Simulation summary

Formula; Space group; Case; Theory; Remark; Result
Pd7Cu; Fm-3m, no. 225; point defect Fe_Cu, 1 in 4; PBEsol; doubtful; "density of states N(E) averaged over approximately EF ± 0.4 eV 1.331 states/eV per atom; cell spin magnetic moment 8.934 μ_B"
Ag2GaBSe4; I-4, no. 82; point defect Hg_Ga, 1 in 4; HSE06; doubtful: it includes the strain energy of another functional's geometry; substitution energy 2.19 eV
full-Heusler Sr2AuBi; -; -; PET-OMAD-S (machine-learned potential); -; volume 30.2 Å3/atom
W2Mo8Cr; C2/m, no. 12; -; MACE-MPA-0 (machine-learned potential); -; formation energy per atom 0.03 eV atom⁻¹
Al5P3AsSb; R3m, no. 160; point defect O_P (site 2 of 3), 1 in 12; r2SCAN; doubtful; cell spin magnetic moment 0.996 μ_B
LaZnAsN; P63mc, no. 186; -; r2SCAN; -; "unit-cell parameter a 4.010 angstrom; cell parameter along the c axis 11.79 angstrom"
Sc2Ga3AlN6; C2/m; (100) surface, 4.5 Å film; r2SCAN; -; surface energy 2.46 J/m²
Sc4CSb2; I4/mmm, no. 139; -; r2SCAN; -; "unit-cell parameter a 4.450 angstrom; cell parameter along the c axis 14.80 angstrom"